Computed values

Within DD-PBE0 on HSE06 geometries, S on O's site in monoclinic HfO2 (P21/c) (charge +3, spin 1/2, on the O site with 3 Hf at a mean 2.08 Å, about C1 symmetry, nucleus: Hf with 7 O at 2.09 to 2.25 Å and 1 S at 2.61 Å, 2.61 Å from the atom with the most spin) (remark: this charge is never the stable one; the isotropic part lacks core polarization) is found to have an isotropic ¹⁷⁷Hf hyperfine coupling a of -9.67 MHz and an axial ¹⁷⁷Hf hyperfine coupling b (A∥ = a + 2b) of 0.59 MHz.

Within HSE06, a vacancy of Si in HfSiO4 (I41/amd) (charge 0, spin 1, about C1 symmetry, nucleus: Hf with 8 O at 1.97 to 2.36 Å, 4.19 Å from the atom with the most spin) (remark: a lower, rearranged state exists; the state is in doubt; the isotropic part lacks core polarization) is found to have an isotropic ¹⁷⁷Hf hyperfine coupling a of 6.12 MHz and an axial ¹⁷⁷Hf hyperfine coupling b (A∥ = a + 2b) of 0.64 MHz.

Within DD-PBE0 on HSE06 geometries, nitrogen on the oxygen site in ordered Hf₀.₅Zr₀.₅O₂ (Pc, #7) (polar orthorhombic phase, Hf and Zr in alternate (001) planes, charge +2, spin 1/2, on the O site with 2 Hf and 1 Zr at a mean 2.11 Å, about C1 symmetry, nucleus: Hf with 7 O at 2.07 to 2.28 Å, 3.1 Å from the atom with the most spin) (remark: the isotropic part lacks core polarization) is found to have an isotropic ¹⁷⁷Hf hyperfine coupling a of 21.7 MHz and an axial ¹⁷⁷Hf hyperfine coupling b (A∥ = a + 2b) of 2.47 MHz.